Compound & System & Functional & Remark & Defect transition level (0/-1) above E$_{V}$ of Si$_{0.75}$Ge$_{0.25}$ [eV] \\
\hline
near-interface Ti_Si centre in HfO$_{2}$/SiO$_{2}$/Si$_{0.75}$Ge$_{0.25}$(001) with Si$_{0.75}$Ge$_{0.25}$ strained to Si & 3.2 Å below interface 1 on the Si$_{0.75}$Ge$_{0.25}$ side, top SiO$_{2}$/Si$_{0.75}$Ge$_{0.25}$(001) interface & r²SCAN & one site in one model & 0.41 \\